formula & system & method & remark & result \\
\hline
Ga-Zn-O in the amorphous phase (Ga:Zn at. ratio 1:5) & Zn atom (with a share of the trapped electrons; neighbours O at 2.02, 2.06 and 2.17 Å; nearest metal Zn at 2.51 Å; 3.29 Å from the defect) at an O vacancy holding one H (charge -1; as H on metal; the missing O was bonded to 4 Zn; nearest metals Zn at 1.8 Å, Zn at 1.8 Å, Zn at 2.2 Å, Zn at 2.7 Å and Zn at 3.3 Å) & LAK ΔSCF on r²SCAN geometries & not checked against measurements; a learned potential made the glass; metals trap two of the electrons, and in HSE06 such forms are almost never as stable as charge +1; without the cell's charged background, about 0.2 eV higher per unit of positive charge & ΔBE(Zn 2p) relative to the Zn mean in the defect-free film -0.10 eV \\
amorphous InGaZnO4 of low density (5.53 g/cm³) & Zn atom (neighbours O at 1.90, 1.94 and 2.23 Å; H at 1.60 Å; nearest metal Zn at 2.84 Å; 1.6 Å from the defect) at interstitial H (charge -1; as H on metal; nearest metals Zn at 1.6 Å, Zn at 2.0 Å, Zn at 2.6 Å, Ga at 3.1 Å and Ga at 3.2 Å) & HSE06 ΔSCF on r²SCAN geometries & not checked against measurements; a learned potential made the glass; usually not the lowest form at this charge; without the cell's charged background, about 0.2 eV higher per unit of positive charge & ΔBE(Zn 2p) relative to the Zn mean in the defect-free film -0.38 eV \\
amorphous oxide with a metal composition of In:Ga:Zn = 2:1:2 & Zn atom (neighbours O at 1.93, 1.95, 1.95 and 2.05 Å; nearest metal Zn at 2.78 Å), quenched sample no. 4, free of defects & r²SCAN ΔSCF & not checked against measurements; a learned potential made the glass & ΔBE(Zn 2p) relative to the Zn mean in the defect-free film 0.09 eV \\
amorphous Al$_{2}$O$_{3}$ film on amorphous InGaZn$_{4}$O$_{7}$ & Zn atom (bonded to 3 O at 1.97 to 2.09 Å and 1 C at 2.04 Å; bonded to the added C; 3.8 Å into the amorphous InGaZn4O7 from the interface) at C on O's site with added H (charge 0; spin moment 1 μB; 1.4 Å into the amorphous InGaZn4O7 from the interface) in a stack & HSE06 ΔSCF & atoms' shifts narrowly missed their lab check; one small model of the interface; the mean of any spin-split line; includes a wider rearrangement of the stack; a lower structure may be missing & Zn 2p binding energy shift relative to the average inside the defect-free amorphous InGaZn$_{4}$O$_{7}$ -0.19 eV \\